{"formula": "a-SiO₂ surface at a coverage of 4.1 OH/nm²", "case": "band of the bend of OH bonded to Si (the highest in wavenumber of 4 such; one mode per cell) at the reacting site before the step O-H* + SiMe2(NMe2)2 → O-SiMe(NMe2)2* + CH4, 1.5 nm² cell", "xc": "rev-vdW-DF2", "remark": "not checked against measurements; one small patch, and a learned potential made the glass", "IR intensity per cell with the field normal to the surface [km/mol]": 22}
{"formula": "single gas-phase pair of neutral Tc and Sb atoms", "case": "lowest electronic state found, relative to the separate atoms", "xc": "scalar-relativistic MP2", "remark": "not checked against measurements", "pair interaction energy at an interatomic distance of 1.1 Å [eV]": 164.8, "pair interaction energy at an interatomic distance of 1.2 Å [eV]": 108.3, "pair interaction energy at an interatomic distance of 1.3 Å [eV]": 70.69, "pair interaction energy at an interatomic distance of 1.6 Å [eV]": 19.07, "pair interaction energy at an interatomic distance of 1.8 Å [eV]": 6.307, "pair interaction energy at an interatomic distance of 2 Å [eV]": 0.334}
{"formula": "amorphous In-Zn oxide (In:Zn = 1:1)", "case": "O atom (bonded to 2 In and 1 Zn at 2.05 to 2.14 Å), defect-free, quenched sample 1", "xc": "HSE06 on r²SCAN geometries", "remark": "such values missed their lab check; a learned potential made the glass", "¹⁷O quadrupolar coupling constant C_Q [MHz]": 5.31}
{"formula": "CdTe", "sg": "F4̄3m", "case": "ISF lying in the (111) plane, in a short supercell", "xc": "r²SCAN", "expansion normal to the fault plane [angstrom]": 0.015}
{"formula": "ZrO₂ (polar orthorhombic, No. 29) doped with La and Nb on 6.25% and 6.25% of the cation sites respectively", "case": "stress-free, one quasi-random Zr28La2Nb2O64 cell, single domain, axis 1 the long one and 3 along the polarization as counted from fluorite", "xc": "r²SCAN+rVV10", "clamped-ion piezoelectric constant e33 [C m⁻²]": 0.66, "internal-relaxation part of the piezoelectric stress coefficient e33 [C m⁻²]": -2.67, "clamped-ion elastic constant C33 [GPa]": 415}
{"formula": "thermal ALD of Ru on Ru(0001) from Ru(MeCp)2, then O3, then H2", "case": "doses: 10 Pa for 2 s then 100 Pa for 10 s then 100 Pa for 10 s, with 5 s purges", "xc": "a mean-field microkinetic model on rev-vdW-DF2 (worse than guessing on published processes)", "remark": "this model missed its lab check; the model has no sink for the precursor's carbon, so any that stays limits growth; no growth of Ru, with solid RuO2 favoured; that may be false, as this functional puts deposition too far uphill", "net Ru growth per cycle at 100 °C [atoms/nm²]": 0.00}
{"formula": "reaction Co(cyclo[CCHCHCHCH])(CO)2* → Co(CO)2* + cyclo[CCHCHCHCH]* on Co/Si-terminated CoSi(100)", "xc": "r²SCAN+rVV10//rev-vdW-DF2", "remark": "the same calculation in rev-vdW-DF2 missed its lab check; the energy of spin polarization is rev-vdW-DF2's; the barrier may be far too high, as the path may not begin at the reactant's lowest pose; only an estimate, as no saddle converged; the slab's lower magnetic state isn't used", "reaction barrier measured from the adsorbed reactant [eV]": 1.15}
{"formula": "gas-phase reaction BiCl2(OH) → BiCl2 + OH", "xc": "a collision-limit estimate on PBE0-D3(BJ)", "remark": "not checked against measurements", "log10 k∞ (s⁻¹), upper bound, 200 °C": -15.0, "log10 k∞ (s⁻¹), upper bound, 300 °C": -9.4, "log10 k∞ (s⁻¹), upper bound, 400 °C": -5.4}
{"formula": "a free-standing (111) film of 5 cation layers cut from polar orthorhombic (Pca21) HfO2", "case": "polar axis c, with 1 × (O²⁻ added on the positive face and O²⁻ taken off on the negative face) per 45 Å² cell", "xc": "one-shot HSE06 on r²SCAN+rVV10 orbitals and geometries", "remark": "this method missed its lab check; the k-mesh can miss a band edge", "bulk-based ionization potential (IP) of the positive polar face [eV]": 7.61, "bulk-referenced ionization potential of the negatively polarized surface [eV]": 6.76}
{"formula": "Σ9 (110) twist grain boundary in fcc Al", "xc": "RPBE", "remark": "the same calculation in r2SCAN missed its lab check", "σGB (grain boundary energy) [J/m²]": 0.560}
{"formula": "one Ru atom on free-standing monolayer 1H-MoSe2 with O in place of one Se of the upper face", "xc": "rev-vdW-DF2 on r²SCAN+rVV10 geometries", "remark": "the same calculation in r2SCAN+rVV10 missed its lab check", "E_sheet + E_free atom − E_sheet+atom at the most stable site [eV]": 3.38, "energy of the transition state for crossing the sheet, with the free atom as zero [eV]": -1.98, "most favorable site energy, adatom on the perfect sheet as reference [eV]": -0.58, "energy difference between the penetration transition state and an adatom on the pristine sheet, positive if the transition state is higher [eV]": 0.82}
{"formula": "Li₂Si", "sg": "R3̄m", "xc": "r²SCAN", "a (hexagonal axes) [angstrom]": 4.347, "c (hexagonal axes) [angstrom]": 18.476}
{"formula": "one Ge dopant at a first-layer W lattice site of the W(110) slab", "xc": "BEEF-vdW on rescaled rev-vdW-DF2 geometries", "remark": "the same calculation in rev-vdW-DF2 missed its lab check on pure metals", "substitutional formation energy E_form (Ge supplied by solid germanium, W removed to solid tungsten) [eV]": -1.10, "E_segr from a like site at 4.4 Å depth to this site (negative if exothermic) [eV]": -2.32}
{"formula": "HF + GeH(OH)₂(SiH₃) reaction yielding H₂ + GeF(OH)₂(SiH₃) in water", "case": "undissociated molecules at 1 mol/L in pure water, no explicit solvent", "xc": "DLPNO-CCSD(T)/CBS//B3LYP-D4 plus ωB97M-V/SMD solvation", "remark": "checked against only a few measurements; the continuum hydrates HF too weakly", "Gibbs free energy of reaction at 25 °C [kJ/mol]": -50.6}
{"formula": "ZnInGaO₄", "sg": "R3m", "case": "O vacancy, ordered model, (3 Ga + 1 Zn)-coordinated O site, neutral, averaged over directions", "xc": "r²SCAN + T-matrix and Boltzmann transport", "remark": "this method missed its lab check; the real, disordered material conducts heat much less well; a lower structure may have been missed; this charge state may not be the stable one", "number density of defects degrading the 300 K lattice thermal conductivity by 10% [cm^-3]": 6e+19}
{"formula": "alpha-Al₂O₃", "sg": "R3̄c", "case": "fluorine-for-oxygen substitution, charge -1, F relaxed off the site, like an interstitial beside a vacancy, no free-carrier scattering, 1e20 defects/cm³, averaged over directions", "xc": "PBEsol (partly with r²SCAN force constants) + T-matrix and Boltzmann transport", "remark": "the same calculation in r2SCAN missed its lab check on dopants that give free carriers; the defect's scattering is probably a little low", "κ_lat at 300 K with the defect modeled as a pure force-constant perturbation [W/m-K]": 24.5}